Q: What does ωB97X-D3(BJ) give for the gas-phase ligand exchange Rh(acac)(cod) + Si2H6 → RhH(cod) + CH3C(O)CHC(CH3)OSiH2SiH3 (acac: acetylacetonate, cod: 1,5-cyclooctadiene)?
A: The ΔS_rxn at 298 K and 1 bar is 40.3 J/(mol K) and the vibrational zero-point term in Δ_rH is 0.1 kJ/mol.

Task: estimate the ωB97X-D3(BJ) result for the gas-phase conversion of Rh(CH2CHCH2)(CO)2 to Rh(SiH3)(CO)2 via silylation by SiH4 with release of CH3CHCH2.
Answer: ΔS_rxn at 298 K and 1 bar 51.4 J/(mol K) and vibrational zero-point term in Δ_rH 5.7 kJ/mol

Q: What does ωB97X-D3(BJ) give for the gas-phase reaction H2O + cyclo[OSiH2OSiH2OSiH2] → HOSiH2OSiH2OSiH2OH (second reactant: a molecular model of a siloxane ring of three Si; surface modeled: silica)?
A: The ΔS_rxn at 298 K and 1 bar is -110.6 J/(mol K) and the vibrational zero-point term in Δ_rH is 7.9 kJ/mol.

Task: estimate the ωB97X-D3(BJ) result for the vapor-phase ligand metathesis of NbF5 with Zn(C2H5)2 giving Nb(C2H5)F4 and Zn(C2H5)F.
Answer: ΔS_rxn at 298 K and 1 bar 7.9 J/(mol K) and vibrational zero-point term in Δ_rH 1.0 kJ/mol

Task: estimate the ωB97X-D3(BJ) result for the gas-phase reaction HfCpCl3 + Si(OH)(OSiH3)3 → Hf(OSi(OSiH3)3)CpCl2 + HCl (second reactant: a molecular model of a lone silanol; surface modeled: silica).
Answer: ΔS_rxn at 298 K and 1 bar -62.7 J/(mol K) and vibrational zero-point term in Δ_rH -9.4 kJ/mol

Task: estimate the ωB97X-D3(BJ) result for the formation of Al(N(CH3)2)Cl2 and SiH3Cl from AlCl3 and SiH3N(CH3)2 by gas-phase ligand exchange.
Answer: ΔS_rxn at 298 K and 1 bar -10.9 J/(mol K) and vibrational zero-point term in Δ_rH 0.6 kJ/mol

Task: estimate the ωB97X-D3(BJ) result for the gas-phase abstraction Ta((CH3)3CN)(N(CH3)2)3 + H → Ta(CH3C(CH2)(CH3)N)(N(CH3)2)3 + H2.
Answer: ΔS_rxn at 298 K and 1 bar 36.4 J/(mol K) and vibrational zero-point term in Δ_rH -12.2 kJ/mol

Task: estimate the ωB97X-D3(BJ) result for the gas-phase insertion SiCl(CH3)3 + SiCl2 → CH3Si(CH3)2SiCl3.
Answer: ΔS_rxn at 298 K and 1 bar -170.8 J/(mol K) and vibrational zero-point term in Δ_rH 5.6 kJ/mol

Q: What does ωB97X-D3(BJ) give for the gas-phase reaction Si(OCH3)3(CH2CH2CH3) + cyclo[OSiH2OSiH2OSiH2OSiH2] → Si(OCH3)2(CH2CH2CH3)(OSiH2OSiH2OSiH2OSiH2OCH3) (second reactant: a molecular model of a siloxane ring of four Si; surface modeled: silica)?
A: The ΔS_rxn at 298 K and 1 bar is -188.4 J/(mol K) and the vibrational zero-point term in Δ_rH is 4.4 kJ/mol.

Q: What does ωB97X-D3(BJ) give for the vapor-phase ligand metathesis of MoO2Cl2 with BH3 giving MoH(O)2Cl and BH2Cl?
A: The ΔS_rxn at 298 K and 1 bar is 22.7 J/(mol K) and the vibrational zero-point term in Δ_rH is 1.4 kJ/mol.

Q: What does ωB97X-D3(BJ) give for the gas-phase reaction between ZrF4 and SiH3 yielding ZrF3 and SiH3F by abstraction?
A: The ΔS_rxn at 298 K and 1 bar is 12.6 J/(mol K) and the vibrational zero-point term in Δ_rH is 8.8 kJ/mol.

Task: estimate the ωB97X-D3(BJ) result for gas-phase Si2H6 activation by Pt(CH2CHCH2)2 through oxidative addition to yield Pt(CH2CHCH2)2(SiH3)2.
Answer: ΔS_rxn at 298 K and 1 bar -163.5 J/(mol K) and vibrational zero-point term in Δ_rH 9.7 kJ/mol